Task: estimate the HSE06 result for a nearest-neighbor Sc_Zr–Ti_Zr pair in monoclinic zirconium(IV) oxide (charge 0, spin 1/2, about C1 symmetry, nucleus: O with 2 Zr at 2.05 to 2.07 Å and 1 Sc at 2.12 Å, 2.69 Å from the atom with the most spin) (remark: a lower, rearranged state exists).
Answer: p-orbital spin population in the atom's PAW sphere 0.046 electrons